Calculated properties

Within r2SCAN meta-GGA, fcc Cu Σ9 (114)[1-10] symmetrical tilt grain boundary with P impurity (segregation site: most compressed Cu, boundary area per solute atom = 1.08 nm²) (remark: this method missed its lab check) is found to have a ΔE_seg (bulk Cu substitutional reference, negative = exothermic segregation) of -0.25 eV.